1. monoclinic Sr2YMn2O7 in P2_1/m, monoclinic: r2SCAN+U states at the Fermi level per eV per atom of its element (Sr 4d) 0.003, states at the Fermi level per eV per atom of its element (Y 4d) 0.008, states at the Fermi level per eV per atom of its element (Mn 3d) 0.25, states at the Fermi level per eV per atom of its element (O 2p) 0.050
2. orthorhombic Sc3RhInGa2Ge2 in Amm2, orthorhombic: r²SCAN interband ε2 (0.5 eV) 24, interband ε2 (0.75 eV) 8.8, interband ε2 (1 eV) 18, interband ε2 (1.25 eV) 20, interband ε2 (1.5 eV) 22, interband ε2 (2 eV) 20
3. orthorhombic FeInO2Cl2 in Pmm2, orthorhombic: r2SCAN+U+rVV10 hole density of states mass 7.6 m_e, effective density of valence states at 300 K 5.2e+20 per cm³, distance to the next valence band of its spin 0.01 eV
4. tetragonal La2RuPt3Ga4 in P-4m2, tetragonal: r²SCAN quadrupole coupling size (Ru) 74.3 MHz, highest NQR line (Ru) 22.3 MHz
5. tetragonal YIrInGa4 in P4/mmm, tetragonal: r²SCAN elastic constant (C11) 185 GPa, elastic constant (C12) 45.6 GPa, elastic constant (C13) 63.9 GPa, elastic constant (C33) 173 GPa, elastic constant (C44) 43.7 GPa, elastic constant (C66) 42.6 GPa
6. monoclinic Ag4AuIn in C2/m, monoclinic: r²SCAN permittivity at 633 nm (ε1) -16, permittivity at 633 nm (ε2) 5.9
7. Sc2Zr in C2/m: r²SCAN (remark: metallic, and in good metals electrons carry most of the heat) bulk over shear modulus 1.63, longitudinal sound speed 5.46 km/s, transverse sound speed 3.17 km/s, mean sound speed 3.52 km/s, Debye temperature 362 K, minimum lattice thermal conductivity 0.78 W/(m K)
8. orthorhombic Ag2NiPO4 in Pmn2_1, orthorhombic: r2SCAN+U states at the Fermi level 0.093 per eV per atom
9. C3H10Cd2N2Se2 in Cmc21: r2SCAN+rVV10 gap slope with pressure 69.9 meV/GPa, calculated gap slope with log volume -1.63 eV, calculated least direct gap slope with log volume -1.63 eV, hydrostatic bulk modulus 23.3 GPa
10. LiScPd2 in P4/mmm: r²SCAN states at the Fermi level 0.33 per eV per atom
11. HfTcCoSn in F-43m: r²SCAN net magnetic moment 0.0 μB/atom
12. double perovskite Sr2LuIrO6: r²SCAN log moment slope with log volume 0.05, hydrostatic bulk modulus 159 GPa